{"compound": "InGaZnO4 quenched into the amorphous state at 270 K ps⁻¹", "system": "O atom (neighbours Ga at 1.82 Å (which has 4 O), In at 2.10 Å (5 O), In at 2.25 Å (6 O); 2.72 Å from the defect) at interstitial H (charge -1; as H on metal; nearest metals In at 1.8 Å, In at 1.9 Å, In at 2.6 Å, Zn at 3.2 Å and In at 3.6 Å)", "method": "LAK on r²SCAN geometries", "remark": "such values missed their lab check; a learned potential made the glass; usually not the lowest form at this charge", "electric quadrupole coupling constant C_Q of the O-17 nucleus [MHz]": 3.70, "EFG tensor asymmetry": 0.34}